Computed values

BaAl2 (space group Fd-3m), r2SCAN structure
functional: HSE06
vF (Fermi-surface average): 7.96 ×10⁵ m/s

diamond-cubic Ge (space group Fd-3m), vacancy of Ge, net spin 1 μB at charge -3 and 0 μB at charge -4
functional: HISS
remark: such values missed their lab check
energy released on relaxing charge state -3 from the equilibrium geometry of charge state -4 to its own: 0.09 eV
Huang-Rhys parameter for charge state -3, from the relaxed geometry of charge state -4: 7.8
effective phonon energy at charge -3, -3/-4 configuration coordinate: 11 meV
energy released on relaxing charge state -4 from the equilibrium geometry of charge state -3 to its own: 0.12 eV
Huang-Rhys parameter for charge state -4, from the relaxed geometry of charge state -3: 9.6
effective phonon energy at charge -4, -3/-4 configuration coordinate: 12 meV

gas-phase dissociative ionization e⁻ + NEt → H2CN⁺ (rearranged) + CH3 + 2 e⁻, parent molecule: ethylnitrene
functional: PBE0-D3(BJ)//ωB97X-D3(BJ)
remark: not checked against measurements
0 K thermochemical limit for the reaction: 8.67 eV

In-Ga-Zn oxide (amorphous, 3:1:2 metal atomic ratio), O atom (bonded to 2 In and 1 Ga; 3.57 Å from the defect) at interstitial H (charge -1; as a hydroxyl; nearest metals Ga at 2.5 Å, In at 2.8 Å, Zn at 2.8 Å, Zn at 3.2 Å and Ga at 3.3 Å)
functional: r2SCAN
remark: not checked against measurements; a learned potential made the glass; it may ionize in a larger cell; metals trap two of the electrons, and in HSE06 such forms are almost never as stable as charge +1; without the cell's charged background, about 0.2 eV higher per unit of positive charge; with the core hole its sign may differ
initial-state contribution to the O 1s binding energy shift from the average over O atoms in the defect-free film: 0.14 eV
initial-state O 1s core-level shift (CLS) from the same atom's binding energy in the pristine structure: 0.21 eV

orthorhombic LaPt (space group Cmcm)
functional: r2SCAN+SOC
remark: not checked against measurements
Sharvin conductance per unit area through the (001) plane: 0.713 ×10¹⁵ S/m²
Sharvin conductance per unit area through the (100) plane: 0.582 ×10¹⁵ S/m²
Sharvin conductance per unit area through the (010) plane: 0.450 ×10¹⁵ S/m²
Sharvin conductance per unit area through the (110) plane: 0.585 ×10¹⁵ S/m²
Sharvin conductance per unit area through the (101) plane: 0.694 ×10¹⁵ S/m²
Sharvin conductance per unit area through the (011) plane: 0.677 ×10¹⁵ S/m²

an isolated pair of neutral Au and Pb atoms, lowest electronic state found, relative to the separate atoms
functional: scalar-relativistic MP2
remark: not checked against measurements; lacks spin-orbit coupling, which matters here
pair interaction energy at an interatomic distance of 1.2 Å: 168.6 eV
pair interaction energy at an interatomic distance of 1.3 Å: 109.8 eV
pair interaction energy at an interatomic distance of 1.4 Å: 70.78 eV
pair interaction energy at an interatomic distance of 1.5 Å: 45.22 eV
pair interaction energy at an interatomic distance of 1.6 Å: 27.99 eV
pair interaction energy at an interatomic distance of 1.8 Å: 9.364 eV

amorphous Si3N4 with 4.3 NH2 and 4.3 NH per nm², reaction Mo(PhEt)2 → Mo(PhEt)* + PhEt (Mo(PhEt)2 = bis(ethylbenzene)molybdenum) at a full inhibitor layer of acetylacetone (enol) (bound by Hacac + NH2* → C5H7O2* + NH3; 3.4 per nm²), 1.16 nm² cell, gas at 10 Pa
functional: transition-state theory on rev-vdW-DF2//r2SCAN+rVV10
remark: not checked against measurements; from a constrained structure, not a true saddle; its edge-sharing tetrahedra may be unusually reactive; its electronic state is in doubt; one patch of a glass that a learned potential made; the final products' energy is unknown; the slab has a lower form; with estimated vibrations
base-10 logarithm of the per-site net rate in s⁻¹ at 150 °C, assuming no competing reactions: -91.8
base-10 logarithm of the per-site net rate in s⁻¹ at 250 °C, assuming no competing reactions: -74.9
base-10 logarithm of the per-site net rate in s⁻¹ at 350 °C, assuming no competing reactions: -63.5

amorphous In2O3, O atom (bonded to 3 In; 3.15 Å from the defect) at an O vacancy holding two H (charge +2; as one H on metal and a hydroxyl; the missing O was bonded to 4 In; nearest metals In at 2.0 Å, In at 2.3 Å, In at 2.4 Å, In at 3.0 Å and In at 3.7 Å)
functional: HSE06 on r2SCAN geometries
remark: such values missed their lab check; a learned potential made the glass
¹⁷O QCC (C_Q): 4.67 MHz

Se-site As in free-standing 2H-WSe₂ single layer
functional: dielectric-dependent range-separated hybrid r2SCAN
remark: depends on the cell's size; such values missed their lab check
(-/0) thermodynamic transition level above the valence band edge: 0.82 eV
(-/0) thermodynamic transition level below the conduction band edge: 1.76 eV
(0/-1) charge transition level relative to the vacuum level: -4.95 eV

amorphous In-Ga-Zn oxide (In:Ga:Zn = 1:1:4), In atom (bonded to 5 O; 3.24 Å from the defect) at an O vacancy holding two H (charge +2; as one H on metal and a hydroxyl; the missing O was bonded to 2 Ga and 1 Zn; nearest metals Ga at 1.8 Å, Zn at 1.9 Å, Ga at 2.0 Å, Ga at 3.2 Å and Ga at 3.4 Å)
functional: HSE06 on r2SCAN geometries
remark: such values missed their lab check, which had only other elements; a learned potential made the glass
¹¹⁵In NMR quadrupolar coupling parameter C_Q: -111 MHz

orthorhombic PtSi (space group Pnma), isolated 0.54 nm thick (010) slab, 3 monolayers, 300 K, transport along [100]
functional: RPBE on rescaled r2SCAN geometries
remark: not checked against measurements
ballistic conductance divided by width (Gb/W): 3.62 G₀/nm
ballistic conductance per unit area: 0.512 ×10¹⁵ S/m²
conductance per unit cross section relative to bulk in the ballistic limit: 1.18
CRTA conductivity divided by the bulk value at identical τ: 0.803

pair of neutral Y and Te atoms in vacuum, zero of energy at infinitely separated atoms, lowest electronic state obtained
functional: scalar-relativistic PBE0
remark: not checked against measurements
pair interaction energy at an interatomic distance of 2.4 Å: -3.637 eV

NH₃ on clean amorphous HfO₂, 0.84 intact molecules per nm²
functional: rev-vdW-DF2//r2SCAN+rVV10
remark: not checked against measurements; one small patch, and a learned potential made the glass
Ead (negative values indicate attraction to the surface): -1.72 eV

N₂/α-quartz SiO₂(0001), geminal silanol density 9.7 nm⁻², 0.70 intact molecules per nm²
functional: r2SCAN+rVV10
deformation energy of the surface: 0.00 eV
deformation energy of the adsorbate: 0.00 eV
interaction energy of adsorbate and substrate frozen in their adsorbed geometries: -0.15 eV
E_ads,nl (nonlocal dispersion part of the adsorption energy): -0.08 eV
ΔZPVE upon adsorption: 0.01 eV
highest harmonic wavenumber of the adsorbate: 2427 1/cm

a-InGaZnO₄ (low density, 4.75 g/cc), O atom (bonded to 3 In; 3.58 Å from the defect) at interstitial H (charge -1; as H on metal; nearest metals Zn at 1.7 Å, In at 2.1 Å, Zn at 2.9 Å, In at 2.9 Å and Ga at 3.3 Å)
functional: HSE06 on r2SCAN geometries
remark: such values missed their lab check; a learned potential made the glass; usually not the lowest form at this charge
¹⁷O QCC (C_Q): 4.88 MHz

RuAl (space group Pm-3m), S migration by the interstitial mechanism, at the highest saddle for diffusion in three dimensions, S next to 4 Ru and 3 Al, host Ru displaced off the lattice sites
functional: r2SCAN
closest S-Ru contact: 2.08 angstrom
closest S-Al contact: 2.12 angstrom
d(S–V_Ru) with the vacancy at the nearest ideal Ru site: 1.24 angstrom
jump length λ of the sulfur atom: 2.11 angstrom

gas-phase reaction CoCp(CO)(SMe2) → CoCp(SMe2) + CO
functional: a collision-limit estimate on PBE0-D3(BJ)
remark: not checked against measurements; a ground state's spin is unsure
upper bound on log10(k∞/s⁻¹) at 200 °C: 5.4
upper bound on log10(k∞/s⁻¹) at 300 °C: 7.9
upper bound on log10(k∞/s⁻¹) at 400 °C: 9.6

Ti_3 on bare Si(100)-p(2×2) with tilted (buckled) dimers, most stable structure located, not reacted with the substrate
functional: rev-vdW-DF2
remark: the same calculation in r2SCAN+rVV10 missed its lab check; may include a change of the surface itself; an atom lies within the surface; rests on an intact structure that is metastable against reacting with the surface; the flat form isn't level
island binding energy per atom with respect to well-separated adatoms (> 0 if bound): -0.20 eV
E_(N−1) + E1 − EN (adsorbed clusters and isolated adatom): 0.40 eV
formation energy per atom relative to the bulk metal: 0.17 eV
binding energy per atom relative to free atoms (positive = bound): 5.21 eV

gaseous GeF2(OH)2, name: difluorodihydroxygermane
functional: ωB97M-V without VV10//ωB97X-D3(BJ)
remark: not checked against measurements
mean static electronic polarisability: 5.36 Å^3

formation of MoO₂(HCl)(NH)* from MoO₂(NH₂)Cl* on the Mo/N-terminated (001) surface of β-Mo₂N
functional: rev-vdW-DF2
remark: this method missed its lab check; the program warned about an electronic state; probably too high; no saddle, and the path may rise further; the top lies below the separated reactants or products
barrier along the proposed path, relative to the adsorbed reactant: 2.68 eV

surface-bound SiF₂I₂ on silicon-terminated C54-TiSi₂(111)
functional: optB88-vdW//rev-vdW-DF2
remark: the same calculation in rev-vdW-DF2 missed its lab check on binding energies
Gibbs adsorption energy within the harmonic approximation at 200 °C and 10 Pa: 0.74 eV
Gibbs adsorption energy within the harmonic approximation at 300 °C and 10 Pa: 1.00 eV
Gibbs adsorption energy within the harmonic approximation at 400 °C and 10 Pa: 1.26 eV

intermediate formed during Ge–O scission of the GeO₂ model cluster Ge(OH)₃-OGe(OH)₃ by aqueous H₃PO₄, 3 further explicit waters, etchant at 1 mol/L, associative path; at this point: adduct
functional: ωB97M-V/SMD//B3LYP-D4
Wiberg index of the scissile Ge–O bond to the leaving group: 0.69
IAO charge on the central Ge atom: 1.74 e
q_IAO(leaving O): -0.93 e

gas-phase ion-pair formation e⁻ + BH(NMe2) → BH⁻ + NMe2⁺ + e⁻
functional: CCSD(T)//ωB97X-D3(BJ)
remark: not checked against measurements; a ground state's spin is unsure; the ion is taken intact, though it has a lower isomer
0 K thermochemical limit for the reaction: 13.39 eV

tetragonal NW₂ (space group I4₁/amd), randomly distributed substitutional Al on W sites, c = 3.1/100 per lattice site, or 5% relative to W sites only
functional: LDA on PBEsol geometries
density of states at the Fermi level: 0.50 states/(eV atom)